Simulation summary

When anti-CdI2-type Ti2O (under uniaxial strain of -2% in the [1-100] direction) is calculated with DFT-HSE06, the electronic density of states near the Fermi level (within about 0.2 eV) is 0.246 states/eV per atom, the average v_F is 5.345 10⁵ m/s, the total energy per atom referenced to zero strain is 4.443 meV/atom and the σ (uniaxial, tension positive) is -6.269 GPa.
We ran SOGGA on MgScAgNi (F-43m) (fixed MgScPdNi cell) and found that its electronic density of states near the Fermi level (within about 0.2 eV) is 0.640 states/eV per atom, its average v_F is 5.497 10⁵ m/s and its maximum local spin moment is 0.000 μ_B.
We ran WC on ordered Mo0.5W0.5Ge2 (Cmmm) and found that its electronic density of states near the Fermi level (within about 0.2 eV) is 0.272 states/eV per atom.
We ran DFT-HSE06 on TiCu7 (Fm-3m) (fixed TiIr7 cell) and found that its electronic density of states near the Fermi level (within about 0.2 eV) is 0.497 states/eV per atom and its spin polarisation in the vicinity of the Fermi level is 19.77 %.
We ran DFT-r2SCAN on MgZr6Al (P4/mmm) and found that its electronic density of states near the Fermi level (within about 0.2 eV) is 0.826 states/eV per atom.
When CdPt2Si2 (C2/m) is calculated with DFT-r2SCAN, the electronic density of states near the Fermi level (within about 0.2 eV) is 0.306 states/eV per atom.
When ZrAuAl (P63/mmc) (+1.5% uniaxial strain along [11-20]) is calculated with LAK, the electronic density of states near the Fermi level (within about 0.2 eV) is 0.726 states/eV per atom.
We ran r²SCAN+rVV10 on TiTaAgC (R3m) and found that its electronic density of states near the Fermi level (within about 0.2 eV) is 0.363 states/eV per atom, its average v_F is 2.455 10⁵ m/s, its direction-averaged Drude plasma frequency is 1.981 eV, its basal-plane Drude plasma energy ħω_p is 2.148 eV, its unscreened plasma frequency along c is 1.595 eV and its (ρλ)_avg over directions is 41.42 10⁻¹⁶ Ω m².
We ran vdW-DF2 on Ru2AlP (P4/mmm) and found that its electronic density of states near the Fermi level (within about 0.2 eV) is 0.219 states/eV per atom, its average v_F is 7.356 10⁵ m/s, its polycrystalline shear modulus in the Voigt-Reuss-Hill approximation is 71.62 GPa, its polycrystalline Young's modulus (Hill) is 189.4 GPa, its C11 is 374.7 GPa and its C12 is 73.47 GPa.
We ran HISS on Y4SbS3 (Cmmm) and found that its electronic density of states near the Fermi level (within about 0.2 eV) is 0.324 states/eV per atom.
We ran DFT-PBEsol on Ba2ZnCuAl6 (R-3m) and found that its electronic density of states near the Fermi level (within about 0.2 eV) is 0.521 states/eV per atom.
When CdAl2Te4 (I422) is calculated with DFT-PBEsol, the electronic density of states near the Fermi level (within about 0.2 eV) is 0.223 states/eV per atom.